Task: estimate the PET-MAD-S 1.6 (machine-learned potential) result for wurtzite GaP (P63mc) (+1.6% uniaxial strain along [11-20]).
Answer: energy relative to the unstrained structure 2.158 meV per atom and σ_uniaxial (tensile > 0) 2.090 GPa

Q: What does OFR2 give for YCu2As2 (P-3m1)?
A: The volume per atom is 18.2 Å^3/atom.